First-principles data

## Si–Ge scission in SiGe by F⁻(aq) with NH4⁺(aq) (cluster model: SiH2(OH)-GeH3), 3 further explicit waters, etchant at 1 mol/L, its parts already together, associative path
ωB97M-V/SMD//B3LYP-D4 results
remark: this method missed its lab check
relative electronic energy of the product complex (separated reactants set to zero): -110.3 kJ mol⁻¹

## aqueous Si–N bond cleavage in Si(OH)2F-NHSiH3 (Si3N4 cluster model) by H2O with the assistance of NH3, 3 further explicit waters, etchant at 1 mol/L, associative path
ωB97M-V/SMD//B3LYP-D4 results
remark: this method missed its lab check
relative electronic energy of the product complex (separated reactants set to zero): -82.5 kJ mol⁻¹

## H3O⁺-mediated Si–C bond hydrolysis in Si(OH)3–CH3 (low-k SiCOH cluster model) in aqueous solution, 2 further explicit waters, etchant at 1 mol/L, dissociative path
ωB97M-V/SMD//B3LYP-D4 results
remark: this method missed its lab check; probably too high, as the hydronium must stay beside the bond
relative electronic energy of the product complex (separated reactants set to zero): -104.0 kJ mol⁻¹